Computed values

Crystal; Symmetry; Case; Method; Remark; ΔE_sub [eV]
tetragonal CuCo2Si2; P4/mbm; Au(Co), 1 in 12; PBEsol; -; 2.63
rhombohedral Al3InP4; R3m; Cd(In), 1 in 4; TM; doubtful: it includes the strain energy of another functional's geometry; 1.00
triclinic WCuO4; -; Ca(W), 1 in 4; SOGGA; "not the ground state; doubtful: it includes the strain energy of another functional's geometry"; 4.58
Li2CaGe; Fm-3m; Cd substituting for Li, 1 in 32; r²SCAN+SOC; doubtful: it includes the strain energy of another functional's geometry; 1.20
TiCo4Au; F-43m; V substituting for Ti, 1 in 4; optB86b-vdW; doubtful: it includes the strain energy of another functional's geometry; 1.22
Ga6Ge5; R-3c; Al substituting for Ga, 1 in 36; r²SCAN+SOC; doubtful: it includes the strain energy of another functional's geometry; -0.04
orthorhombic ZrIBr2; Ama2; Cl(I), 1 in 8; r²SCAN; doubtful: it includes the strain energy of another functional's geometry; -1.19
trigonal InBi2Sb3Te9; P3m1; Sn(Bi) (site 1 of 2), 1 in 6; rVV10; -; 0.17
monoclinic AlIn3N2As2; Cm; Ge(In) (next to 1 N), 1 in 12; r²SCAN; -; -0.10
CuO; P42/mmc; Ag substituting for Cu, 1 in 16; r²SCAN+SOC; doubtful: it includes the strain energy of another functional's geometry; 1.07
triclinic Ni4Nb5P4; P-1; Au(Ni), 1 in 8; PBEsol; -; 2.01
tetragonal GaPt7Ca2Si3; I-4m2; Hf(Ca), 1 in 4; PBEsol; -; 0.63
tetragonal CuBS2; I-42d; Li(B), 1 in 10; r²SCAN+D3(BJ); -; -0.39
LaBr2; -; S(Br) in a sheet, 1 in 24; WC; doubtful: it includes the strain energy of another functional's geometry; 0.01
monoclinic Al4CuCo3; P2/m; Pt(Cu), 1 in 4; SevenNet-l3i5 (machine-learned potential); -; -1.28
orthorhombic ZnCu2GeS4; -; W(Zn), 1 in 4; PBEsol; -; 3.21